Computed values

We ran r2SCAN+rVV10 on Ir on Bi's site in rhombohedral Bi2Se3 [R-3m] (remark: the spin is unsure) and found that its N_unpaired (q = +1) is 1, its N_unpaired (q = 0) is 0.0 and its local magnetic moment on the Ir atom in charge state +1, within its PAW sphere is 0.28 μB.
When the ligand transfer O* + MoF6 → O-MoF5* + F*, which hands F to a top In atom (originally bonded to 5 O) on adsorbate-free In2O3(111) (bixbyite) (1.78 nm² surface cell) is calculated with RPBE//r2SCAN+rVV10 (remark: not checked against measurements; the ligand ends on another atom), the reaction energy from the separated reactants to the product is -0.69 eV.
We ran r2SCAN+rVV10 on rescaled r2SCAN geometries on Br trapped at a vacancy of Mo in Mo3Si [Pm-3n] (Br next to 6 Mo and 3 Si, including the vacancy's formation, Br taken from HBr with release of H2, removed Mo referred to the pure element) (remark: not checked against measurements) and found that its heat of solution without zero-point correction is 5.40 eV and its solution energy including r2SCAN zero-point energy is 5.41 eV.
When the recoil ejection of N from the surface of bare β-Si3N4(10-10) (kick along the outward normal to the N atom, which has 3 N-Si bonds to the surface and lies 0.02 Å below the highest atom, 1.32 nm² cell at 0 K) is calculated with r2SCAN molecular dynamics (remark: not checked against measurements), the recoil ejection threshold is 13.0 eV and the recoil-threshold to frozen-atom-removal energy ratio is 1.33.
When polar Pca2₁ orthorhombic Hf0.5Zr0.5O2 (on a (101) polar-phase template at -1% epitaxial strain, in its own energetically favored orientation, one Hf16Zr16O64 quasirandom configuration) is calculated with r2SCAN+rVV10, the volume/cation is 33.11 Å^3 and the average biaxial film stress σf (compressive negative) is -4.1 GPa.
When Mn on Au's site in AuAl2 [Fm-3m] is calculated with optB86b-vdW on r2SCAN geometries (remark: not checked against measurements), the heat of solution of manganese (references: bulk Mn and bulk Au) is 1.90 eV.
When a Zn atom (bonded to 4 O at 1.92 to 2.10 Å) in amorphous In-Zn mixed oxide with a molar In-to-Zn ratio of 2:1 (defect-free quenched configuration #5) is calculated with r2SCAN (remark: such values missed their lab check; a learned potential made the glass), the QCC C_Q for Zn-67 is 22.2 MHz and the quadrupolar asymmetry parameter ηQ is 0.85.
We ran HSE06 on r2SCAN+rVV10 geometries on Al-doped polar orthorhombic Hf0.75Zr0.25O2 (Pca2₁) with Al on 6.25% of cation sites and charge-compensating vacancies on 1.56% of O sites (fully relaxed, one Hf23Zr7Al2O63 SQS, lowest unconstrained polarization switching pathway found for 32 f.u.) and found that its theoretical energy band gap (at the transition state) is 5.26 eV.
We ran r2SCAN+rVV10 on one Kr atom in a-Sc2O3 (at rest in the lowest-energy site of one cell, centered 0.98 Å from the nearest atom of the pristine glass, shortest contact Kr–O 2.66 Å) (remark: a learned potential made the glass; bonds of the glass change) and found that its rigid-host harmonic ω_max of the guest is 170 cm⁻¹, its 2nd highest harmonic vibrational wavenumber of the guest in the rigid glass is 140 cm⁻¹ and its harmonic wavenumber ν̃ of the 3rd highest guest mode in a rigid glass matrix is 110 cm⁻¹.
When the aqueous cleavage of the Si-C bond of Si(OH)3-C6H5 (a cluster model of a low-k film, as made or after a plasma) by acid hydrolysis with H3O⁺ (3 further explicit waters, etchant at 1 mol/L, direct path with no adduct) is calculated with ωB97M-V/SMD//B3LYP-D4 (remark: this method missed its lab check; probably too high, as the hydronium must stay beside the bond), the electronic energy ΔE of the prereaction complex referenced to the free reactants is -45.5 kJ/mol, the electronic energy of transition state 1 (H transfer) vs. separated reactants is 69.1 kJ/mol, the ΔE_INT with the bond unbroken vs. separated reactants is 15.2 kJ/mol, the electronic energy of the second transition state relative to the separated reactants (Si-O forms and Si-C breaks) is 36.1 kJ/mol and the relative electronic energy of the product complex (separated reactants set to zero) is -130.9 kJ/mol.
When a defect pair of Te at a substitutional site and Sn at a substitutional site in c-silicon (charge +1, spin 1/2, about C3v symmetry, nucleus: Si with 4 Si at 2.35 to 2.36 Å, 3.62 Å from the atom with the most spin, mean of 6 alike) is calculated with r2SCAN on HSE06 geometries (remark: probably depends on the cell's size), the Voronoi spin population of the atom is 0.010 electrons.
We ran r2SCAN on a Zn atom (neighbours O at 2.06, 2.08, 2.10 and 2.12 Å; H at 1.72 Å; nearest metal Zn at 2.93 Å; 1.72 Å from the defect) at an O vacancy with one H 2.9 Å away (charge -1; as H on metal; the missing O was bonded to 4 Zn; the metals nearest to the vacant site are Zn at 1.5 Å, Zn at 1.6 Å, Zn at 1.8 Å, Zn at 2.3 Å and Zn at 3.2 Å) in amorphous In-Zn oxide (In:Zn = 1:2) (remark: such values missed their lab check; a learned potential made the glass; it may ionize in a larger cell; metals trap two of the electrons, and in HSE06 such forms are almost never as stable as charge +1) and found that its QCC C_Q for Zn-67 is -12.2 MHz and its quadrupolar asymmetry parameter ηQ is 0.30.
When an ordered monolayer of the amine C10H6F17N (R-NH2 → RNH2*, R = 1H,1H,2H,2H-perfluorodecyl) on rutile SnO2, clean (110) surface (Γ = 2.33 molecules nm⁻², 1/cell) is calculated with rev-vdW-DF2 (remark: not checked against measurements; sensitive to the slab's thickness), the monolayer formation energy per molecule from the uncoated substrate and the vapor (negative values favorable) is -2.59 eV and the ΔE_rxn per unit area (vs uncoated surface + gas, negative if exothermic) is -6.0 eV/nm².
We ran r2SCAN + one-dimensional multiphonon theory with HSE06 coupling on Fe on Ti's site in anatase TiO2 [I41/amd] (net spin 4 μB at charge 0 and 5 μB at charge -1) (remark: the carrier changes its orbital on the way; other routes probably dominate; depends on where the coupling is taken; such values missed their lab check badly, and real capture can be far faster) and found that its direct multiphonon-emission cross section for conduction-band electron capture at 300 K, q = 0 is 2.2e-17 cm².
We ran r2SCAN on an O atom (bonded to 2 Ga and 1 Zn at 1.88 to 1.95 Å) in amorphous Ga-Zn mixed oxide with a molar Ga-to-Zn ratio of 1:2 (defect-free quenched configuration #5) (remark: such values missed their lab check; a learned potential made the glass) and found that its C_Q(¹⁷O) is 4.90 MHz and its quadrupolar asymmetry parameter ηQ is 0.36.
When a Zn atom (bonded to 4 O at 1.94 to 2.08 Å) in amorphous In-Ga-Zn oxide (In:Ga:Zn = 2:1:3) (defect-free, quenched sample 3) is calculated with r2SCAN (remark: such values missed their lab check; a learned potential made the glass), the QCC C_Q for Zn-67 is 19.2 MHz and the quadrupolar asymmetry parameter ηQ is 0.25.